DFT results

Task: estimate the r2SCAN-L result for Si<sub>As</sub> in Ag<sub>2</sub>ZnAsS<sub>4</sub> (I-4) (sublattice concentration 1/4) (remark: doubtful: it includes the strain energy of another functional's geometry).
Answer: substitution energy -2.70 eV

Q: What does DFT (PBEsol) give for Ag<sub>Al</sub> (4-fold site) in mullite-type Bi<sub>2</sub>Al<sub>4</sub>O<sub>9</sub> (sublattice concentration 1/8)?
A: The substitution energy is 9.18 eV.

Task: estimate the MS1 result for I substituting for At (site 1 of 4) in CdAt3 (C2) (1 in 24) (remark: doubtful: it includes the strain energy of another functional's geometry).
Answer: substitution energy 0.04 eV

Q: What does hybrid DFT (HSE06) give for N<sub>As</sub> (site 6 of 6) in In<sub>2</sub>Ga<sub>2</sub>PAs<sub>3</sub> (Pm) (sublattice concentration 1/12) (remark: doubtful: it includes the strain energy of another functional's geometry)?
A: The substitution energy is 2.06 eV.

Q: What does DFT (PBEsol) give for S<sub>O</sub> in LiFeC<sub>2</sub>O<sub>6</sub> (R-3) (sublattice concentration 1/24) (remark: not the ground state)?
A: The substitution energy is 3.45 eV.

Task: estimate the DFT (r2SCAN) result for Ga<sub>Sn</sub> in Co2Si-type Pd<sub>2</sub>Sn (sublattice concentration 1/8).
Answer: substitution energy -0.34 eV

Task: estimate the DFT (r2SCAN) result for Li<sub>Zn</sub> (site 3 of 3) in Mg<sub>3</sub>Cd<sub>2</sub>Zn<sub>3</sub>O<sub>8</sub> (Pm) (sublattice concentration 1/6).
Answer: substitution energy 1.39 eV

Task: estimate the vdW-DF2 result for P<sub>N</sub> (4-fold site) in Ba<sub>5</sub>TaN<sub>4</sub>F<sub>2</sub> (Cm) (sublattice concentration 1/12) (remark: doubtful: it includes the strain energy of another functional's geometry).
Answer: substitution energy 0.51 eV

Q: What does hybrid DFT (HSE06) give for Sb<sub>Si</sub> in Ag<sub>4</sub>SiO<sub>4</sub> (P4<sub>2</sub>/n) (sublattice concentration 1/4) (remark: doubtful: it includes the strain energy of another functional's geometry)?
A: The substitution energy is 6.09 eV.

Q: What does SevenNet-l3i5 (machine-learned potential) give for In<sub>Sn</sub> (site 2 of 3) in Sn<sub>3</sub>PtS<sub>3</sub>Se<sub>5</sub> (P3m1) (sublattice concentration 1/9) (remark: doubtful: it includes the strain energy of another functional's geometry)?
A: The substitution energy is -0.01 eV.

Task: estimate the MACE-MPA-0 (machine-learned potential) result for Nb<sub>V</sub> (site 1 of 3) in V<sub>5</sub>Mo (P-3m1) (sublattice concentration 1/30).
Answer: substitution energy 0.41 eV

Q: What does DFT (PBEsol) give for Ge<sub>Si</sub> (next to 4 Mn and 1 Si) in MnFeSi<sub>4</sub> (P4/mmm) (sublattice concentration 1/36)?
A: The substitution energy is 0.66 eV.

Q: What does DFT (PBEsol) give for Sb<sub>Ge</sub> in W<sub>2</sub>GeSi<sub>3</sub> (P2<sub>1</sub>/m) (sublattice concentration 1/4)?
A: The substitution energy is 1.76 eV.

Q: What does DFT (PBEsol) give for O<sub>S</sub> in Ti<sub>7</sub>As<sub>2</sub>S<sub>2</sub> (Imm2) (sublattice concentration 1/6)?
A: The substitution energy is -0.05 eV.

Q: What does OFR2 give for Sb<sub>Te</sub> (site 6 of 6) in HfMo<sub>3</sub>Se<sub>2</sub>Te<sub>6</sub> (P3m1) (sublattice concentration 1/24) (remark: doubtful: it includes the strain energy of another functional's geometry)?
A: The substitution energy is 0.98 eV.

Q: What does r2SCAN+D3(BJ)+SOC give for Zr<sub>Ir</sub> in A15 Ti<sub>3</sub>Ir (sublattice concentration 1/8)?
A: The substitution energy is 3.58 eV.

Q: What does SOGGA11 give for Ga<sub>Al</sub> (13-fold site) in β-Mn<sub>3</sub>Al<sub>9</sub>Si (sublattice concentration 1/18) (remark: doubtful)?
A: The substitution energy is 0.34 eV.

Task: estimate the PET-MAD-S 1.6 (machine-learned potential) result for Ti<sub>V</sub> in Sc<sub>3</sub>VRu<sub>4</sub> (R-3m) (sublattice concentration 1/4).
Answer: substitution energy -0.74 eV

Q: What does DFT (PBEsol) give for Fe<sub>In</sub> (next to 2 In and 10 Sr) in Sr<sub>7</sub>In<sub>3</sub>O<sub>2</sub> (P2/m) (sublattice concentration 1/6)?
A: The substitution energy is 3.21 eV.

Task: estimate the AM05 result for Rh<sub>Pb</sub> in rutile PbO<sub>2</sub> (sublattice concentration 1/8) (remark: doubtful: it includes the strain energy of another functional's geometry).
Answer: substitution energy 0.80 eV

Task: estimate the DFT (r2SCAN) result for Au substituting for Pt (next to 8 Pt and 4 Sc) in ScPt5Pd2 (C2/m) (1 in 20).
Answer: substitution energy 0.64 eV

Task: estimate the DFT (LDA) result for Sb<sub>Ge</sub> in Mg<sub>8</sub>SiGe<sub>3</sub> (Pm-3m) (sublattice concentration 1/6) (remark: doubtful: it includes the strain energy of another functional's geometry).
Answer: substitution energy 0.22 eV

Q: What does DFT (PBEsol) give for N substituting for C (next to 3 Mn and 3 Ti) in MnTi3C2As2 (P3m1) (1 in 8)?
A: The substitution energy is -1.31 eV.

Task: estimate the DFT (LDA) result for Ge<sub>Ga</sub> (next to 4 Sb) in Ga<sub>2</sub>AsSb (P3m1) (sublattice concentration 1/16) (remark: doubtful: it includes the strain energy of another functional's geometry).
Answer: substitution energy 0.87 eV